DFT-HSE06 predicts that Sc$_6$As$_2$S(0 1 0) surface (space group C2/m, no. 12) (slab thickness = 3.7 Å) has a density of states N(E) averaged over approximately E$_F$ ± 0.2 eV of 0.759 states/eV per atom.